Computed values

When a neutral Mn vacancy in Sr3Mn2O7 in I4/mmm (48-atom cell) is calculated with CAM-B3LYP (remark: not the ground state; doubtful), the calculated widest gap near the Fermi level is 3.268 eV.
When a (0 0 1) slab of scheelite ScVO4 (7.9 Å thick) is calculated with r2SCAN meta-GGA, the ionization potential is 8.1 eV.
We ran HSEsol on a (0 1 0) slab of Li2CdGeS4 in Pmn2_1 (13.6 Å thick) and found that its ionization potential is 6.8 eV.
We ran r2SCAN+rVV10 on a (1 1 0) slab of Ti4RuFe3 in P4/mmm (10.4 Å thick) and found that its surface energy is 3.2 J/m².
We ran mBEEF on Cu_Pt (12-fold site) in CaPt7Bi2P2 in I4/mmm (site fraction 1/14) (remark: doubtful: it includes the strain energy of another functional's geometry) and found that its substitution energy is 0.7 eV.
When Ag_Si in Ru2Si in Pnma (site fraction 1/8) is calculated with r2SCAN meta-GGA, the lattice constant a is 5.252 Å, the lattice constant b is 4.038 Å, the lattice constant c is 7.501 Å, the mean distance from the doped site to its 10 nearest neighbours is 2.666 Å and the change in volume per atom is 1.777 %.
When Cd_Ti in TiCoGe in P31m (site fraction 1/9) is calculated with AM05, the density of states within about 0.4 eV of the Fermi level is 0.805 states/eV per atom, the net spin moment of the cell is 0.001 μB and the largest spin moment on one atom is 0.002 μB.
When NbVMoAl in Ama2 is calculated with DFT (PBEsol), the volume is 15 Å³ per atom.
When ordered Hf0.75Ti0.25O2 in P-43m is calculated with DD-RSH-CAM, the calculated widest gap near the Fermi level is 6.327 eV and the calculated gap between filled and empty levels is 6.327 eV.
We ran DFT (PBEsol) on Y_V in α-V2O5 in Pmmn (site fraction 1/8) and found that its net spin moment of the cell is 2 μB and its largest spin moment on one atom is 1.209 μB.
We ran PET-MAD-S 1.6 (machine-learned potential) on CaC2N2S2 in C2/c and found that its bulk modulus is 32 GPa.
We ran r2SCAN meta-GGA on a neutral Ga interstitial in Mg14CrGa in P-6m2 (32-atom cell, from the pure elements) (remark: doubtful: it includes the strain energy of another functional's geometry) and found that its formation energy is 1.4 eV.